Relaxed structures from a DFT study of an adlayer of PtCp on Pt(111)

They can include metastable forms and reference structures, such as a clean host or a free molecule. Learned potentials proposed many of the starting structures, and made any amorphous part.

A slab (C50H50Pt110), relaxed in rev-vdW-DF2 with the first 50 atoms held:
210
Lattice="13.9799 0 0 -6.99 12.107 0 0 0 27.5" pbc="T T F"
Pt 0 0 6
Pt 2.796 0 6
Pt 5.592 0 6
Pt 8.388 0 6
Pt 11.184 0 6
Pt -1.398 2.421 6
Pt 1.398 2.421 6
Pt 4.194 2.421 6
Pt 6.99 2.421 6
Pt 9.786 2.421 6
Pt -2.796 4.843 6
Pt 0 4.843 6
Pt 2.796 4.843 6
Pt 5.592 4.843 6
Pt 8.388 4.843 6
Pt -4.194 7.264 6
Pt -1.398 7.264 6
Pt 1.398 7.264 6
Pt 4.194 7.264 6
Pt 6.99 7.264 6
Pt -5.592 9.686 6
Pt -2.796 9.686 6
Pt 0 9.686 6
Pt 2.796 9.686 6
Pt 5.592 9.686 6
Pt 0 1.614 8.283
Pt 2.796 1.614 8.283
Pt 5.592 1.614 8.283
Pt 8.388 1.614 8.283
Pt 11.184 1.614 8.283
Pt -1.398 4.036 8.283
Pt 1.398 4.036 8.283
Pt 4.194 4.036 8.283
Pt 6.99 4.036 8.283
Pt 9.786 4.036 8.283
Pt -2.796 6.457 8.283
Pt 0 6.457 8.283
Pt 2.796 6.457 8.283
Pt 5.592 6.457 8.283
Pt 8.388 6.457 8.283
Pt -4.194 8.878 8.283
Pt -1.398 8.878 8.283
Pt 1.398 8.878 8.283
Pt 4.194 8.878 8.283
Pt 6.99 8.878 8.283
Pt -5.592 11.3 8.283
Pt -2.796 11.3 8.283
Pt 0 11.3 8.283
Pt 2.796 11.3 8.283
Pt 5.592 11.3 8.283
Pt 1.419 0.816 10.544
Pt 12.595 0.8 10.547
Pt 5.605 3.221 10.547
Pt 8.409 3.237 10.544
Pt -1.385 5.643 10.547
Pt 1.419 5.658 10.544
Pt 5.605 8.064 10.547
Pt 8.409 8.08 10.544
Pt -1.385 10.486 10.547
Pt 1.419 10.501 10.544
Pt 4.203 0.786 10.578
Pt 6.98 0.794 10.565
Pt 9.783 0.816 10.564
Pt -0.01 3.215 10.564
Pt 2.793 3.237 10.564
Pt 11.193 3.208 10.577
Pt 4.204 5.629 10.577
Pt 6.98 5.636 10.564
Pt 9.783 5.659 10.564
Pt -2.787 8.05 10.578
Pt -0.01 8.058 10.564
Pt 2.793 8.08 10.564
Pt -4.197 10.502 10.564
Pt 4.203 10.472 10.577
Pt 6.98 10.479 10.565
Pt 7.01 2.346 12.811
Pt 4.219 2.372 12.826
Pt 0.019 4.767 12.809
Pt 11.209 4.793 12.825
Pt 4.219 7.215 12.825
Pt 7.009 7.189 12.81
Pt -2.771 9.636 12.825
Pt 0.019 9.61 12.81
Pt 7.009 12.031 12.81
Pt 4.218 12.057 12.825
Pt 8.426 0.003 12.881
Pt 1.436 2.424 12.881
Pt 9.805 2.413 12.931
Pt 2.815 4.834 12.931
Pt 8.427 4.846 12.881
Pt -4.176 7.256 12.931
Pt 1.436 7.266 12.881
Pt -5.554 9.689 12.88
Pt 2.814 9.677 12.931
Pt -4.176 12.099 12.931
Pt 12.602 2.342 12.95
Pt 5.613 4.764 12.95
Pt -1.378 7.185 12.95
Pt 5.611 9.607 12.95
Pt -1.378 12.028 12.951
H 11.632 0.021 14.621
H 4.646 2.442 14.622
H -2.351 4.863 14.619
H 4.64 7.285 14.62
H -2.35 9.706 14.619
Pt 1.269 0.852 14.998
C 12.432 2.121 15.014
Pt 8.262 3.274 14.998
C 5.446 4.543 15.014
Pt 1.271 5.691 14.997
C -1.546 6.962 15.013
Pt 8.258 8.117 14.998
C 5.441 9.386 15.013
Pt 1.268 10.536 14.997
C -1.549 11.806 15.014
H 4.84 0.583 15.272
H 11.831 3.006 15.271
H 4.843 5.427 15.272
H -2.146 7.847 15.272
H 4.839 10.27 15.271
Pt 9.647 0.969 15.381
Pt 2.662 3.389 15.381
Pt 9.647 5.815 15.382
Pt 2.655 8.232 15.38
Pt -4.335 10.655 15.381
C 11.719 0.862 15.486
C 4.734 3.282 15.487
C -2.261 5.702 15.485
C 4.727 8.126 15.486
C -2.263 10.546 15.485
C -0.253 2.126 15.758
C 6.741 4.55 15.757
C -0.251 6.965 15.757
C 6.735 9.39 15.758
C -0.254 11.81 15.758
H 7.186 0.671 15.99
H 0.197 3.095 15.989
H 7.19 5.52 15.987
H 0.199 7.933 15.99
H 7.185 10.359 15.989
C 12.52 0.287 16.512
C 5.537 2.708 16.513
C -1.46 5.125 16.509
C 5.528 7.55 16.512
C -1.461 9.969 16.51
C -0.252 1.011 16.675
C 6.744 3.435 16.675
C -0.251 5.848 16.672
C 6.736 8.274 16.674
C -0.253 10.693 16.673
H 5.284 1.808 17.072
H -1.716 4.225 17.068
H 5.273 6.65 17.07
H -1.717 9.069 17.069
H 5.275 11.494 17.072
H 0.409 0.872 17.532
C 9.667 0.964 17.511
H 7.404 3.299 17.533
C 2.684 3.387 17.512
H 0.41 5.707 17.53
C 9.671 5.812 17.513
H 7.397 8.135 17.531
C 2.675 8.227 17.511
C -4.313 10.65 17.511
H 0.408 10.552 17.53
H 3.107 2.368 17.614
H 10.088 4.792 17.616
H 3.1 7.21 17.614
H -3.891 9.632 17.614
H 3.102 12.054 17.614
H 11.548 2.237 17.78
H 4.568 4.654 17.779
H -2.417 7.069 17.78
H 4.557 9.499 17.78
H -2.429 11.918 17.78
C 10.528 2.032 18.094
C 3.548 4.452 18.094
C -3.438 6.873 18.094
C 3.537 9.294 18.094
C -3.449 11.715 18.094
H 7.554 0.409 18.201
H 0.57 2.838 18.202
H 7.554 5.275 18.203
H 0.562 7.673 18.2
H 7.552 10.101 18.201
C 8.412 1.068 18.3
C 1.429 3.494 18.301
C 8.418 5.926 18.302
C 1.42 8.331 18.299
C -5.568 10.757 18.3
C 2.876 0.232 19.106
C 9.86 2.655 19.105
C 2.883 5.077 19.105
C -4.1 7.502 19.106
C 2.87 9.917 19.105
C 8.548 2.044 19.241
C 1.569 4.47 19.241
C 8.563 6.902 19.243
C 1.557 9.306 19.241
C -5.428 11.731 19.242
H 3.256 1.044 19.726
H 10.237 3.469 19.724
H 3.262 5.89 19.724
H -3.714 8.312 19.725
H 3.247 10.73 19.726
H 7.806 2.315 19.993
H 0.828 4.744 19.994
H 7.824 7.18 19.996
H 0.816 9.578 19.994
H -6.168 12.005 19.996

A slab (C50H50Pt110), relaxed in rev-vdW-DF2 with the first 50 atoms held:
210
Lattice="13.9799 0 0 -6.99 12.107 0 0 0 27.5" pbc="T T F"
Pt 0 0 6
Pt 2.796 0 6
Pt 5.592 0 6
Pt 8.388 0 6
Pt 11.184 0 6
Pt -1.398 2.421 6
Pt 1.398 2.421 6
Pt 4.194 2.421 6
Pt 6.99 2.421 6
Pt 9.786 2.421 6
Pt -2.796 4.843 6
Pt 0 4.843 6
Pt 2.796 4.843 6
Pt 5.592 4.843 6
Pt 8.388 4.843 6
Pt -4.194 7.264 6
Pt -1.398 7.264 6
Pt 1.398 7.264 6
Pt 4.194 7.264 6
Pt 6.99 7.264 6
Pt -5.592 9.686 6
Pt -2.796 9.686 6
Pt 0 9.686 6
Pt 2.796 9.686 6
Pt 5.592 9.686 6
Pt 0 1.614 8.283
Pt 2.796 1.614 8.283
Pt 5.592 1.614 8.283
Pt 8.388 1.614 8.283
Pt 11.184 1.614 8.283
Pt -1.398 4.036 8.283
Pt 1.398 4.036 8.283
Pt 4.194 4.036 8.283
Pt 6.99 4.036 8.283
Pt 9.786 4.036 8.283
Pt -2.796 6.457 8.283
Pt 0 6.457 8.283
Pt 2.796 6.457 8.283
Pt 5.592 6.457 8.283
Pt 8.388 6.457 8.283
Pt -4.194 8.878 8.283
Pt -1.398 8.878 8.283
Pt 1.398 8.878 8.283
Pt 4.194 8.878 8.283
Pt 6.99 8.878 8.283
Pt -5.592 11.3 8.283
Pt -2.796 11.3 8.283
Pt 0 11.3 8.283
Pt 2.796 11.3 8.283
Pt 5.592 11.3 8.283
Pt 6.986 0.79 10.549
Pt 11.183 3.208 10.541
Pt 9.8 5.642 10.544
Pt 4.178 5.656 10.548
Pt 0.01 8.066 10.544
Pt 5.598 8.055 10.542
Pt -4.191 10.472 10.543
Pt 4.199 10.497 10.54
Pt 1.413 0.806 10.551
Pt 4.198 0.824 10.567
Pt 9.769 0.812 10.569
Pt 12.599 0.815 10.574
Pt -0.003 3.231 10.567
Pt 2.82 3.234 10.582
Pt 5.602 3.227 10.565
Pt 8.387 3.246 10.575
Pt 1.408 5.625 10.551
Pt -1.384 5.667 10.567
Pt 7.016 5.657 10.581
Pt -2.772 8.075 10.582
Pt 2.8 8.095 10.558
Pt 8.378 8.067 10.56
Pt -1.416 10.493 10.566
Pt 1.411 10.506 10.574
Pt 6.996 10.515 10.554
Pt 2.864 0.007 12.823
Pt 11.222 0.026 12.833
Pt 1.461 2.434 12.84
Pt 7.045 2.438 12.831
Pt -2.722 4.875 12.797
Pt 5.604 4.897 12.799
Pt -4.142 7.27 12.82
Pt 1.466 7.295 12.799
Pt 0.045 9.695 12.816
Pt 5.647 9.731 12.786
Pt 0.065 0.032 12.935
Pt 8.39 -0.001 12.949
Pt -1.375 2.421 12.912
Pt 9.797 2.405 12.885
Pt 0.037 4.818 12.89
Pt 4.192 7.263 12.867
Pt 2.86 9.727 12.934
Pt 8.389 9.65 12.856
Pt -1.389 12.063 12.888
Pt 4.253 2.415 12.969
Pt 2.839 4.838 12.957
Pt 8.45 4.876 12.954
Pt -1.316 7.286 12.962
Pt 7.006 7.271 12.955
Pt -2.792 9.671 12.95
H 1.631 1.97 14.628
H 6.2 3.739 14.643
H 9.955 6.932 14.637
H 0.155 9.345 14.61
H 4.377 11.708 14.67
C 0.143 0.279 14.996
Pt 6.895 0.838 15.041
C 4.42 2.607 15.042
Pt 11.136 3.338 14.978
C 8.6 5.122 15.02
Pt 1.349 5.793 14.996
C -1.182 7.538 15.029
Pt 5.483 8.239 14.991
C 2.954 9.97 14.992
Pt -4.371 10.544 15.003
Pt 4.537 5.594 15.22
H 1.886 10.053 15.241
H 13.057 0.385 15.251
H 7.532 5.187 15.29
H -2.248 7.577 15.296
Pt 9.567 0.849 15.392
H 3.383 2.82 15.353
Pt -0.149 3.28 15.354
C 5.377 3.728 15.393
Pt -1.693 10.502 15.43
C 0.911 1.501 15.479
C 9.325 6.372 15.5
Pt 8.14 8.083 15.46
C -0.495 8.816 15.486
C 3.69 11.197 15.508
C 9.275 4.001 15.742
C 3.57 8.82 15.712
C -6.242 11.241 15.735
C 4.973 1.44 15.79
C -0.493 6.441 15.783
H 2.961 7.924 15.823
H 4.337 0.557 15.924
H 7.102 10.373 15.928
H 8.692 3.102 15.963
H -1.089 5.563 16.046
C 1.78 1.062 16.517
C 10.253 5.97 16.497
C 0.433 8.457 16.503
C 4.532 10.754 16.569
C 5.973 1.854 16.726
C 6.058 3.368 16.72
H 7.095 3.724 16.741
C 10.25 4.558 16.651
C 0.465 7.051 16.679
C 4.479 9.341 16.707
C -5.284 11.764 16.679
H 2.467 1.708 17.063
H -3.085 6.65 17.056
H 1.055 9.163 17.052
H 5.174 11.402 17.166
C 5.142 5.592 17.288
C 3.752 5.879 17.338
H 5.934 6.335 17.392
H 3.33 6.882 17.383
C 9.547 0.862 17.521
C -0.201 3.197 17.484
H 10.705 4.056 17.507
H -4.872 11.241 17.543
H 10.643 0.971 17.624
H 6.246 1.286 17.617
H 0.894 3.175 17.613
H 0.906 6.583 17.562
C 8.25 8.201 17.58
H -4.673 8.548 17.588
H 4.866 8.808 17.578
C -1.684 10.462 17.562
H 13.4 0.959 17.689
H -0.608 10.711 17.66
C 5.341 4.17 17.833
H 2.335 10.715 17.813
C 3.059 4.722 17.902
H -1.61 8.193 17.854
C -0.824 1.961 18.032
H 7.261 10.216 18.045
H 1.989 4.691 18.093
H 8.577 6.004 18.142
C 2.026 11.712 18.117
H 4.488 0.391 18.209
H 9.039 2.991 18.189
C 3.948 3.743 18.187
H -0.568 5.337 18.229
C -2.041 9.144 18.157
C 8.861 1.926 18.297
C -0.802 4.279 18.307
C 7.377 9.167 18.299
C -2.512 11.42 18.34
C 8.085 6.946 18.366
H 3.713 2.774 18.63
H 5.983 4.193 18.735
C 12.322 2.286 19.058
C 1.162 12.014 19.127
C 8.069 1.353 19.247
C -1.638 3.73 19.233
C -2.939 9.325 19.165
C -3.224 10.745 19.285
C 7.258 7.177 19.424
C 6.814 8.56 19.381
H 11.74 1.594 19.667
H -3.38 8.544 19.786
H 0.626 11.302 19.755
H 7.48 1.885 19.996
H -2.192 4.275 19.998
H -3.895 11.188 20.022
H 6.16 9.034 20.113
H 6.97 6.449 20.184
